Computed values

PbCd3Te4 (Cm, #8)
functional: DFT-r2SCAN
formation energy: -0.47 eV/atom